AgCl(100), top Ag atom (originally bonded to 4 Cl) carrying 1 I (the surface has 1 Cl fewer), 1.81 nm² cell; r2SCAN+rVV10 (remark: the whole slab distorted, so it may not be the real surface); Bader charge of the Ag atom 0.57 e; outward displacement of the Ag atom -0.02 Å; length of the Ag atom's shortest bond to the surface 2.60 Å; number of the Ag atom's remaining bonds to the surface 4
ordered Hf₀.₅Zr₀.₅O₂ [P2₁, No. 4], interstitial Ag atom (Agᵢ), chemically ordered alloy; r2SCAN meta-GGA (remark: the guest may have taken a host atom's site; this charge state isn't settled); Bader charge of the Ag atom (defect charge -3) -0.83 e
Al8SbAs7 [F-43m], Ag on Al's site, an ordered alloy, on the 16e site with 4 As neighbours at a mean 2.48 Å; r2SCAN meta-GGA; Bader charge of the Ag atom (defect charge -2) 0.09 e
In3AlAs4 [P-43m], Ag on Al's site, an ordered alloy; r2SCAN+rVV10; Bader charge of the Ag atom (defect charge -1) 0.11 e; Bader charge of the Ag atom (defect charge -2) 0.08 e